r2SCAN molecular dynamics run on Si0.5Ge0.5(100)-(2×1), with one H on each dimer atom, then modified (added O: 1.6 per nm²), recoil ejection of SiH from the surface, kick along the outward normal to the group SiH as a whole, which has 2 Si-Ge and 1 Si-O bonds to the surface and whose Si lies 1.36 Å below the highest atom, 1.22 nm² cell at 0 K, one trajectory after a recoil of 11.69 eV finished: normal kinetic energy of SiH at 6.11 fs = 10.46 eV, normal kinetic energy of SiH at 12.92 fs = 7.54 eV, normal kinetic energy of SiH at 19.96 fs = 5.18 eV, normal kinetic energy of SiH at 30.08 fs = 3.22 eV, normal kinetic energy of SiH at 42.14 fs = 2.05 eV, normal kinetic energy of SiH at 56.86 fs = 1.42 eV